DFT results

| Crystal | Space group | Theory | Calculated band gap [eV] |
|---|---|---|---|
| Li2HgGa2Cl6 | P-1 | r2SCAN+rVV10 | 3.40 |
| TaRhCu | Ama2 | DFT (r2SCAN) | 0.00 |